Calculated properties

At the r2SCAN level, a Ga atom (bonded to 6 O at 1.89 to 2.19 Å) (the higher in coupling of 2 such) in non-crystalline Ga-Zn oxide of metal composition Ga:Zn = 5:1 (pristine, quenched model 6) (remark: such values missed their lab check; a learned potential made the glass) shows a ⁷¹Ga C_Q of 25.2 MHz and an EFG tensor asymmetry of 0.33.
According to r2SCAN, a Ga atom (bonded to 5 O at 1.82 to 1.96 Å) in non-crystalline In-Ga oxide of metal composition In:Ga = 1:5 (pristine, quenched model 5) (remark: such values missed their lab check; a learned potential made the glass) has a ⁷¹Ga C_Q of 17.1 MHz and an EFG tensor asymmetry of 0.75.